transition-state theory on optB88-vdW//r2SCAN+rVV10 (no better than guessing on published processes) run on clean Ru(0001) surface versus an a-SiO2 surface with 4.1 OH groups per nm², initial uptake of tricarbonyl(trimethylenemethane)ruthenium after the inhibitor aniline (100 Pa; a full layer wherever it stays), under 10 Pa of precursor (remark: r2SCAN+rVV10 missed its lab check on sticking probabilities; first steps on ideal surfaces, not a film's selectivity; one patch of a glass that a learned potential made; the reference surface relaxed to a lower form; the slab has a lower form; this approach missed its lab check on selectivity; uptake on Ru(0001) may be too high) finished: lg of the substrate-to-substrate uptake rate ratio, Ru(0001) divided by SiO2, T = 150 °C = 4.6